DFT results

[r2SCAN] CsScMo2O8 (cesium scandium molybdate) (P-3m1, #164): hydrostatic pressure coefficient of the energy gap = 13.6 meV/GPa, calculated volume deformation potential of the band gap a_V = -0.32 eV, calculated slope of the minimum direct gap vs. ln(V/V_0) = -0.32 eV, inverse volume compressibility = 23.2 GPa
[r²SCAN+U] Ni7Ba6F26 (Immm, #71): hydrostatic pressure coefficient of the energy gap = -23.8 meV/GPa, calculated volume deformation potential of the band gap a_V = 1.80 eV, calculated slope of the minimum direct gap vs. ln(V/V_0) = 1.84 eV, relative change in magnetic moment per unit volumetric strain, (dM/M)/(dV/V) = 0.01, inverse volume compressibility = 75.6 GPa
[r2SCAN] Ti2ZrCaO7 (C2, #5): hydrostatic pressure coefficient of the energy gap = 25.1 meV/GPa, calculated volume deformation potential of the band gap a_V = -2.94 eV, inverse volume compressibility = 117 GPa
[r²SCAN+rVV10] Yb2Cu3Te4O12Cl4 (P-1, #2): hydrostatic pressure coefficient of the energy gap = 9.3 meV/GPa, calculated volume deformation potential of the band gap a_V = -0.39 eV, calculated slope of the minimum direct gap vs. ln(V/V_0) = -0.37 eV, relative change in magnetic moment per unit volumetric strain, (dM/M)/(dV/V) = 0.02, inverse volume compressibility = 41.7 GPa
[r²SCAN+rVV10] GaH2(BH4) (gallaborane) (C2/c, #15): hydrostatic pressure coefficient of the energy gap = -153 meV/GPa, calculated volume deformation potential of the band gap a_V = 1.35 eV, calculated slope of the minimum direct gap vs. ln(V/V_0) = 1.23 eV, inverse volume compressibility = 8.8 GPa
[r²SCAN+rVV10] C12H14N2S6 (P-1): hydrostatic pressure coefficient of the energy gap = -95.9 meV/GPa, calculated volume deformation potential of the band gap a_V = 1.15 eV, calculated slope of the minimum direct gap vs. ln(V/V_0) = 0.60 eV, inverse volume compressibility = 12.0 GPa
[r²SCAN+rVV10] AuBiSe2 (R-3m, #166): hydrostatic pressure coefficient of the energy gap = 143 meV/GPa, calculated volume deformation potential of the band gap a_V = -5.00 eV, calculated slope of the minimum direct gap vs. ln(V/V_0) = -3.78 eV, inverse volume compressibility = 34.9 GPa
[r²SCAN+U] BaMn(SeO4)2 (R-3): hydrostatic pressure coefficient of the energy gap = -27.4 meV/GPa, calculated volume deformation potential of the band gap a_V = 1.36 eV, calculated slope of the minimum direct gap vs. ln(V/V_0) = 1.13 eV, relative change in magnetic moment per unit volumetric strain, (dM/M)/(dV/V) = 0.00, inverse volume compressibility = 49.6 GPa
[r2SCAN] Nd10S19 (P42/n) (remark: 4f levels left out): hydrostatic pressure coefficient of the energy gap = -22.7 meV/GPa, calculated volume deformation potential of the band gap a_V = 1.87 eV, calculated slope of the minimum direct gap vs. ln(V/V_0) = 1.87 eV, inverse volume compressibility = 82.2 GPa
[r2SCAN] BeNa2Se2 (Ibam, #72): hydrostatic pressure coefficient of the energy gap = 162 meV/GPa, calculated volume deformation potential of the band gap a_V = -5.55 eV, calculated slope of the minimum direct gap vs. ln(V/V_0) = -5.11 eV, inverse volume compressibility = 34.3 GPa
[r2SCAN] HfOSe (P213): hydrostatic pressure coefficient of the energy gap = -9.7 meV/GPa, calculated volume deformation potential of the band gap a_V = 1.36 eV, calculated slope of the minimum direct gap vs. ln(V/V_0) = 0.52 eV, inverse volume compressibility = 141 GPa
[r2SCAN] HgCu2SiSe4 (I-42m, #121): hydrostatic pressure coefficient of the energy gap = 37.7 meV/GPa, calculated volume deformation potential of the band gap a_V = -2.51 eV, calculated slope of the minimum direct gap vs. ln(V/V_0) = -2.51 eV, inverse volume compressibility = 66.6 GPa